First-principles data

| Formula | Symmetry | Functional | Longitudinal sound velocity vl (polycrystalline) [km/s] | S-wave velocity of the polycrystalline material [km/s] | Debye temperature (elastic) [K] | measured |
|---|---|---|---|---|---|---|
| rock salt gallium arsenide | Fm-3m | GFN1-xTB (tight binding) | 3.920 | 1.776 | 221.0 | GaAs (F-43m): longitudinal speed of sound 5.24 km/s, transverse speed of sound 3.35 km/s (300 K); GaAs (zincblende, F-43m): Debye temperature 344 K (300 K) |